Computed values

amorphous InGaZnO4 generated with a cooling rate of 3 K/ps, Ga atom (bonded to 4 O at 1.81 to 1.86 Å), pristine, quenched model 4; r2SCAN with semicore states (remark: such values missed their lab check; a learned potential made the glass); ⁷¹Ga quadrupole coupling C_Q (eQV_zz/h): -16.5 MHz